formula & symmetry & case & theory & result \\
\hline
ZrSi$_2$ & C2/c, No. 15 & W$_{Zr}$ center, 1 in 10 & r²SCAN+SOC & DOS near E$_F$ (about ±0.4 eV) 0.316 states/eV per atom \\
BSe & R3m & - & rVV10 & enthalpy of formation -0.11 eV atom⁻¹ \\